Computed values

Al2As4Ba2Sr (C2/m)
functional: r²SCAN+rVV10
electron mass (along b): 0.15 m_e
electron mass (at 4° from c): 0.60 m_e
electron mass (at 4° from the normal to the bc plane): 1.3 m_e

Na3Pu2S6U (C2/m)
functional: r2SCAN
electron mass (along a): 3.0 m_e
electron mass (along b): 6.8 m_e

Li2NpF8 (I4/mmm)
functional: r2SCAN
electron mass (in the ab plane): 29 m_e
electron mass (along c): 15 m_e

MgHgSi2P4 (I-4)
functional: r2SCAN
electron mass (in the ab plane): 0.29 m_e
electron mass (along c): 0.68 m_e

C6H10N2O4 (Ibam)
functional: r²SCAN+rVV10
electron mass (along a): 2.8 m_e
electron mass (along c): 5.8 m_e

GePuRbS4 (P-1)
functional: r²SCAN+rVV10
electron mass (at 9° from [1−10]): 5.1 m_e
electron mass (at 8° from [110]): 35 m_e

Cs2TiCl2F4 (C2/m)
functional: r²SCAN+rVV10
electron mass (at 2° from a): 20 m_e
electron mass (along b): 31 m_e

Cs2ScGaS4 (Fddd)
functional: r²SCAN+rVV10
electron mass (along a): 0.39 m_e
electron mass (along b): 0.75 m_e
electron mass (along c): 1.0 m_e

C9H17B10NO (P-1)
functional: r²SCAN+rVV10
electron mass (at 13° from [1−10]): 4.5 m_e
electron mass (at 25° from [111]): 9.0 m_e

Cs2H6O12Sn (P-3)
functional: r²SCAN+rVV10
electron mass (in the ab plane): 2.5 m_e
electron mass (along c): 1.6 m_e

CaHfV2O8 (I-4m2)
functional: r2SCAN
electron mass (in the ab plane): 1.1 m_e
electron mass (along c): 0.90 m_e

AgBr5KY (C2/c)
functional: r²SCAN+rVV10
electron mass (at 13° from the normal to the ab plane): 0.55 m_e
electron mass (along b): 0.86 m_e
electron mass (at 13° from a): 1.3 m_e

K3Pm3ThSe8 (R-3m)
functional: r²SCAN+rVV10
electron mass (in the ab plane): 0.63 m_e
electron mass (along c): 0.91 m_e

BaGe6N8 (Imm2)
functional: r2SCAN
electron mass (along a): 0.62 m_e
electron mass (along b): 0.87 m_e
electron mass (along c): 1.1 m_e

CuO4Re (I41cd)
functional: r2SCAN
electron mass (in the ab plane): 5.7 m_e
electron mass (along c): 10 m_e

BiLaSe4Tl2 (P2/m)
functional: r²SCAN+rVV10
electron mass (along b): 0.13 m_e
electron mass (along [101]): 0.19 m_e
electron mass (at 4° from [10−1]): 1.1 m_e

GeO5SrTi (C2/c)
functional: r2SCAN
electron mass (at 3° from c): 0.77 m_e
electron mass (along b): 2.2 m_e
electron mass (at 3° from the normal to the bc plane): 2.6 m_e

Ca4ClFN2 (R-3m)
functional: r2SCAN
electron mass (in the ab plane): 0.60 m_e
electron mass (along c): 0.66 m_e

F9HgNi2Rb3 (P-3m1)
functional: r²SCAN+U
electron mass (in the ab plane): 0.70 m_e
electron mass (along c): 0.80 m_e

Cs2NpSe4Y (P2/m)
functional: r²SCAN+rVV10
electron mass (along b): 0.39 m_e
electron mass (along a): 0.51 m_e
electron mass (normal to the ab plane): 0.73 m_e

Ge2Na4S6Sn (C2)
functional: r2SCAN
electron mass (along b): 0.51 m_e
electron mass (at 15° from the normal to the ab plane): 0.59 m_e
electron mass (at 15° from a): 2.1 m_e

C18H30N12NiO8S6 (P-1)
functional: r²SCAN+rVV10
electron mass (along a): 17 m_e

CaO12P3TaTi (R3c)
functional: r²SCAN+U
electron mass (in the ab plane): 12 m_e
electron mass (along c): 16 m_e

Ba2CaCuF14Ga2 (C2/c)
functional: r2SCAN
electron mass (along b): 37 m_e